Computed values

| Compound | Space group | Functional | Result |
|---|---|---|---|
| cubic FePtAl$_2$ | Fm$\bar{3}$m, no. 225 | r2SCAN | Fe 3d contribution to N(E$_F$) in states per eV per Fe atom 0.78; Pt 5d contribution to N(E$_F$) in states per eV per Pt atom 0.11; Al 3p contribution to N(E$_F$) in states per eV per Al atom 0.13 |
| tetragonal Li$_2$CaLuF$_8$ | I$\bar{4}$, no. 82 | r2SCAN | Ca 3d contribution to N(E$_F$) in states per eV per Ca atom 0.024; Lu 5d contribution to N(E$_F$) in states per eV per Lu atom 0.018; Lu 4f contribution to N(E$_F$) in states per eV per Lu atom 1.27; F 2p contribution to N(E$_F$) in states per eV per F atom 1.00 |
| cubic Au$_4$Bi$_3$Sb | Pm$\bar{3}$m, no. 221 | r2SCAN+rVV10 | Au 5d contribution to N(E$_F$) in states per eV per Au atom 0.12; Bi 6s contribution to N(E$_F$) in states per eV per Bi atom 0.020; Bi 6p contribution to N(E$_F$) in states per eV per Bi atom 0.71; Sb 5s contribution to N(E$_F$) in states per eV per Sb atom 0.029; Sb 5p contribution to N(E$_F$) in states per eV per Sb atom 0.67 |
| monoclinic Y$_8$As$_4$S$_3$ | C2/m, no. 12 | r2SCAN | Y 4d contribution to N(E$_F$) in states per eV per Y atom 0.71; As 4s contribution to N(E$_F$) in states per eV per As atom 0.003; As 4p contribution to N(E$_F$) in states per eV per As atom 0.086; S 3p contribution to N(E$_F$) in states per eV per S atom 0.070 |
| orthorhombic ZnMnSnS$_4$ | Imma, no. 74 | r2SCAN | Zn 3d contribution to N(E$_F$) in states per eV per Zn atom 0.002; Mn 3d contribution to N(E$_F$) in states per eV per Mn atom 0.11; Sn 5s contribution to N(E$_F$) in states per eV per Sn atom 0.028; Sn 5p contribution to N(E$_F$) in states per eV per Sn atom 0.003; S 3p contribution to N(E$_F$) in states per eV per S atom 0.057 |
| tetragonal CaIrPtSi$_2$ | I$\bar{4}$m2, no. 119 | r2SCAN | Ca 3d contribution to N(E$_F$) in states per eV per Ca atom 0.26; Ir 5d contribution to N(E$_F$) in states per eV per Ir atom 0.44; Pt 5d contribution to N(E$_F$) in states per eV per Pt atom 0.25; Si 3p contribution to N(E$_F$) in states per eV per Si atom 0.23 |
| monoclinic Ba$_2$Ga$_2$Al | C2/m, no. 12 | r2SCAN | Ba 5d contribution to N(E$_F$) in states per eV per Ba atom 0.45; Ga 4s contribution to N(E$_F$) in states per eV per Ga atom 0.026; Ga 4p contribution to N(E$_F$) in states per eV per Ga atom 0.50; Al 3p contribution to N(E$_F$) in states per eV per Al atom 0.16 |
| tetragonal PdCu$_2$Ag | P4/mmm, no. 123 | r2SCAN | Pd 4d contribution to N(E$_F$) in states per eV per Pd atom 0.17; Cu 3d contribution to N(E$_F$) in states per eV per Cu atom 0.11; Ag 4d contribution to N(E$_F$) in states per eV per Ag atom 0.047 |
| monoclinic CaAu$_4$In$_5$ | C2/m, no. 12 | r2SCAN | Ca 3d contribution to N(E$_F$) in states per eV per Ca atom 0.31; Au 5d contribution to N(E$_F$) in states per eV per Au atom 0.083; In 5s contribution to N(E$_F$) in states per eV per In atom 0.13; In 5p contribution to N(E$_F$) in states per eV per In atom 0.37 |
| tetragonal V$_5$Mo$_4$Ru | P4/mmm, no. 123 | r2SCAN | V 3d contribution to N(E$_F$) in states per eV per V atom 0.50; Mo 4d contribution to N(E$_F$) in states per eV per Mo atom 0.43; Ru 4d contribution to N(E$_F$) in states per eV per Ru atom 0.32 |
| tetragonal Mg$_5$InAl$_2$ | I4/mcm, no. 140 | r2SCAN | In 5s contribution to N(E$_F$) in states per eV per In atom 0.061; In 5p contribution to N(E$_F$) in states per eV per In atom 0.57; Al 3p contribution to N(E$_F$) in states per eV per Al atom 0.63 |
| Pt3GeBi2 | Cmcm | r2SCAN | Pt 5d contribution to N(E$_F$) in states per eV per Pt atom 0.26; Ge 4s contribution to N(E$_F$) in states per eV per Ge atom 0.093; Ge 4p contribution to N(E$_F$) in states per eV per Ge atom 0.25; Bi 6s contribution to N(E$_F$) in states per eV per Bi atom 0.050; Bi 6p contribution to N(E$_F$) in states per eV per Bi atom 0.39 |
| tetragonal VNi$_3$Zn$_2$ | P4/mmm, no. 123 | r2SCAN | V 3d contribution to N(E$_F$) in states per eV per V atom 1.36; Ni 3d contribution to N(E$_F$) in states per eV per Ni atom 0.49; Zn 3d contribution to N(E$_F$) in states per eV per Zn atom 0.010 |
| tetragonal Ti$_4$RuRh$_3$ | P4/mmm, no. 123 | r2SCAN | Ti 3d contribution to N(E$_F$) in states per eV per Ti atom 1.08; Ru 4d contribution to N(E$_F$) in states per eV per Ru atom 0.31; Rh 4d contribution to N(E$_F$) in states per eV per Rh atom 0.72 |
| orthorhombic SrInGa | Imm2, no. 44 | r2SCAN | Sr 4d contribution to N(E$_F$) in states per eV per Sr atom 0.17; In 5s contribution to N(E$_F$) in states per eV per In atom 0.028; In 5p contribution to N(E$_F$) in states per eV per In atom 0.18; Ga 4s contribution to N(E$_F$) in states per eV per Ga atom 0.051; Ga 4p contribution to N(E$_F$) in states per eV per Ga atom 0.16 |
| monoclinic Sr$_3$InO | C2/m, no. 12 | r2SCAN+rVV10 | Sr 4d contribution to N(E$_F$) in states per eV per Sr atom 0.24; In 5s contribution to N(E$_F$) in states per eV per In atom 0.019; In 5p contribution to N(E$_F$) in states per eV per In atom 0.69; O 2p contribution to N(E$_F$) in states per eV per O atom 0.024 |
| orthorhombic Y$_2$ScRu$_2$ | Immm, no. 71 | r2SCAN | Y 4d contribution to N(E$_F$) in states per eV per Y atom 0.48; Sc 3d contribution to N(E$_F$) in states per eV per Sc atom 0.39; Ru 4d contribution to N(E$_F$) in states per eV per Ru atom 0.69 |
| La3Zn2Al4 | C2/m | r2SCAN | La 5d contribution to N(E$_F$) in states per eV per La atom 1.00; La 4f contribution to N(E$_F$) in states per eV per La atom 0.065; Zn 3d contribution to N(E$_F$) in states per eV per Zn atom 0.013; Al 3p contribution to N(E$_F$) in states per eV per Al atom 0.40 |
| orthorhombic CaCu$_3$Al$_5$ | Cmcm, no. 63 | r2SCAN | Ca 3d contribution to N(E$_F$) in states per eV per Ca atom 0.35; Cu 3d contribution to N(E$_F$) in states per eV per Cu atom 0.072; Al 3p contribution to N(E$_F$) in states per eV per Al atom 0.30 |
| tetragonal MgTa$_4$Ru$_5$ | P4/mmm, no. 123 | r2SCAN | Ta 5d contribution to N(E$_F$) in states per eV per Ta atom 0.68; Ru 4d contribution to N(E$_F$) in states per eV per Ru atom 0.54 |
| hexagonal Mg$_3$Au$_2$In$_3$ | P$\bar{6}$2m, no. 189 | r2SCAN | Au 5d contribution to N(E$_F$) in states per eV per Au atom 0.050; In 5s contribution to N(E$_F$) in states per eV per In atom 0.10; In 5p contribution to N(E$_F$) in states per eV per In atom 0.45 |
| cubic Y$_4$CoAl | F$\bar{4}$3m, no. 216 | r2SCAN | Y 4d contribution to N(E$_F$) in states per eV per Y atom 0.57; Co 3d contribution to N(E$_F$) in states per eV per Co atom 0.31; Al 3p contribution to N(E$_F$) in states per eV per Al atom 0.31 |
| hexagonal Sr$_5$In$_5$Sn | P$\bar{6}$m2, no. 187 | r2SCAN | Sr 4d contribution to N(E$_F$) in states per eV per Sr atom 0.36; In 5s contribution to N(E$_F$) in states per eV per In atom 0.030; In 5p contribution to N(E$_F$) in states per eV per In atom 0.38; Sn 5s contribution to N(E$_F$) in states per eV per Sn atom 0.018; Sn 5p contribution to N(E$_F$) in states per eV per Sn atom 0.59 |
| orthorhombic NdCr$_2$B$_6$ | Immm, no. 71 | r2SCAN | Nd 5d contribution to N(E$_F$) in states per eV per Nd atom 0.25; Cr 3d contribution to N(E$_F$) in states per eV per Cr atom 1.02; B 2p contribution to N(E$_F$) in states per eV per B atom 0.092 |